{"formula": "an As dangling bond (backed by one As, one Ga and one In) with Se in place of the As near the interface of Al2O3 on As-terminated In0.5Ga0.5As(001)", "case": "1.3 Å into the In0.5Ga0.5As from interface 2, the lower As-terminated (001) face of In0.5Ga0.5As against Al2O3", "xc": "HSE06", "remark": "one site in one model; not checked against measurements", "passivation reaction energy (negative if exothermic) exchanging atoms with trigonal Se and grey As (Fermi level at mid-gap of In0.5Ga0.5As) [eV]": -0.85}
{"formula": "MgO", "case": "scandium-for-magnesium substitution paired with a missing magnesium atom, charge 0, spin 1/2, about Cs symmetry, nucleus: O with 6 Mg at 2.08 to 2.15 Å, 2.94 Å from the atom with the most spin", "xc": "r2SCAN on HSE06 geometries", "remark": "HSE06, which gave the structure, may spread the hole too far; in a test radical the isotropic part was over 25% off the all-electron value", "isotropic ¹⁷O hyperfine coupling a [MHz]": -2.93, "axial ¹⁷O hyperfine coupling b (A∥ = a + 2b) [MHz]": -4.92}
{"formula": "aqueous conversion of [TaO(H2SiO4)(OH)3(H2O)]²⁻ (distorted octahedral, singlet, ligand bound by 1 O, protonated at O ×2) to [TaO(H2SiO4)(OH)3]²⁻ (octahedral, singlet, ligand bound by 2 O, protonated at O ×2)", "case": "balanced by liquid water; ligand, in any protonation state: silicate", "xc": "r2SCAN-D4/SMD//B3LYP-D4 with no outer waters", "remark": "not checked against measurements", "standard Gibbs energy change at 25 °C [kJ/mol]": 9.7}
{"formula": "monoclinic HfO2", "sg": "P21/c", "case": "Ti on Hf's site next to interstitial H, net spin 1 μB at charge -2 and 2 μB at charge -3", "xc": "HSE06", "remark": "the pair isn't bound at some charges; the host also self-traps holes; such energies were too low in their lab check", "vertical emission energy if radiative (hole capture at charge -3) [eV]": 4.52}
{"formula": "gas-phase silylation Ti(CH3)2Cp2 + SiH4 → Ti(SiH3)(CH3)Cp2 + CH4", "xc": "PW6B95-D3(BJ)//ωB97X-D3(BJ)", "remark": "not checked against measurements", "reaction enthalpy at 298 K [kJ/mol]": -69.7}
{"formula": "substitutional B on the Si sublattice with added H, close to the interface of SiO₂ on Si(001) (model 2)", "case": "z = 0.6 Å into amorphous SiO₂, with z = 0 at interface 1", "xc": "HISS", "remark": "one site in one model; one charge is only metastable; the same calculation in HSE06 missed its lab check", "transition level above valence band of Si (+2/0) [eV]": -0.67, "transition level above valence band of Si (+1/0) [eV]": -1.42}
{"formula": "α-quartz SiO2(10-10) with 7.6 vicinal silanols per nm²", "case": "etch step (*O)3Si(OH) + HF(g) + NH3(g) → (*O)3SiF + H2O(g) + NH3(g) (HF replacing OH, with NH3 as the proton's relay), 1.31 nm² cell", "xc": "rev-vdW-DF2//r2SCAN+rVV10", "remark": "r2SCAN+rVV10 missed its lab check on barriers; a higher saddle may lie on the way; the saddle covers only a later part of the step", "transition-state energy (relative to the separated reactants) [eV]": -0.50}
{"formula": "Si", "sg": "P6₃/mmc", "case": "hexagonal-diamond structure, in shear on (0001) along [1-100], other stresses relaxed", "xc": "r²SCAN", "volume change (at 1.4% shear strain) [%]": 0.0, "volume change (at 3.5% shear strain) [%]": 0.0, "volume change (at 7% shear strain) [%]": -0.1, "volume change (at 10.5% shear strain) [%]": -0.3, "volume change (at 14% shear strain) [%]": -0.6, "volume change (at 17.5% shear strain) [%]": -0.9}
{"formula": "α-In₂Se₃-type monolayer of GaInS₃ (S-Ga-S-In-S from the bottom)", "case": "opposite-polarity state, independently optimized lattice, zero at the polar form with the fourfold cation beneath", "xc": "r2SCAN+rVV10", "remark": "not checked against measurements", "energy relative to the polar form [meV per 5-atom cell]": 545.43}
{"formula": "gaseous V(OMe)2", "case": "name: dimethoxovanadium", "xc": "binary-encounter-Bethe (BEB) theory on G0W0 levels//ωB97X-D3(BJ)", "remark": "not checked against measurements", "electron-impact ionization rate coefficient (Maxwellian electrons, kT = 2 eV) [m³/s]": 5.9e-16, "electron-impact ionization rate coefficient (Maxwellian electrons, kT = 3 eV) [m³/s]": 3.8e-15, "electron-impact ionization rate coefficient (Maxwellian electrons, kT = 5 eV) [m³/s]": 2.1e-14, "electron-impact ionization rate coefficient (Maxwellian electrons, kT = 10 eV) [m³/s]": 1e-13}
{"formula": "the gas-phase dissociative ionization e⁻ + Ta(CH2SiMe3)Cl4 → Ta(CH2SiMe3)Cl3 + Cl⁺ + 2 e⁻", "xc": "PBE0-D3(BJ)//ωB97X-D3(BJ)", "remark": "not checked against measurements", "thermochemical threshold energy at 0 K [eV]": 16.89}
{"formula": "hydroxylated anatase TiO₂ (001) facet with 4.7 singly coordinated OH groups per nm²", "case": "surface Ti atom (bonded to 5 O, and to N of the adsorbate; 1.6 Å below the adsorbate-free surface's top heavy atom) beside intact adsorbed 1,2,4-triazole, 0.78 nm⁻² coverage", "xc": "r2SCAN ΔSCF on r2SCAN+rVV10 geometries", "remark": "the real surface's full reconstruction is left out; less sure for a transition metal in a compound", "core-level Ti 2p3/2 binding-energy shift (relative to the substrate's own line) [eV]": 0.03, "initial-state part of the Ti 2p3/2 shift (relative to the substrate's own line) [eV]": -0.08, "final-state (screening) part of the Ti 2p3/2 shift (relative to the substrate's own line) [eV]": 0.11}
{"formula": "Au", "sg": "Fm-3m", "case": "Cr migration by the vacancy mechanism, on Au's site, paired with a vacancy of Au", "xc": "RPBE on r2SCAN geometries", "remark": "the same calculation in r2SCAN missed its lab check on differences between solutes", "activation energy of diffusion with equilibrium vacancies [eV]": 1.09, "activation energy of diffusion at a fixed vacancy concentration [eV]": 0.80}
{"formula": "Mo(110) (clean surface)", "case": "surface Mo atom (bonded to 10 Mo, and to O and N of the adsorbate; 0.1 Å above the adsorbate-free surface's top heavy atom) beside intact adsorbed Co(CO)3(NO), 0.89 nm⁻² coverage", "xc": "r2SCAN+rVV10", "shortest bond length Mo-Mo [Å]": 2.64, "longest bond length Mo-Mo [Å]": 3.16, "bond length Mo-O (to the adsorbate) [Å]": 2.06, "bond length Mo-N (to the adsorbate) [Å]": 2.10}
{"formula": "free-standing (101) slab of tetragonal (P42/nmc) Hf₀.₅Zr₀.₅O₂ with 6 cation layers", "case": "indexed on a 3.6 × 3.6 × 5.2 Å cell, Hf and Zr in alternate planes, bare, doped with 1 La for Hf and 1 F for O per 45 Å² cell, dopants in the outermost cation layer", "xc": "r2SCAN on r2SCAN+rVV10 geometries", "remark": "the same calculation in r2SCAN+rVV10 missed its lab check; the doped film is only metastable; the doped film is only metastable with the dopants in the middle", "segregation energy from the film's middle (negative if favorable) [eV per La]": -2.030}
{"formula": "wurtzite Zn₀.₆₇Mg₀.₃₃O(0001) film sandwiched between Hf-terminated HfN(111) electrodes under short-circuit conditions", "case": "t = 8 cation layers, cation-ordered alloy (minority species in zigzag chains), HfN (B1) strained to lattice-match the film, monodomain state", "xc": "r2SCAN+rVV10", "remark": "not checked against measurements; an interface reacted", "out-of-plane strain in the film's middle (relative to the bulk at the same in-plane lattice) [%]": -0.5}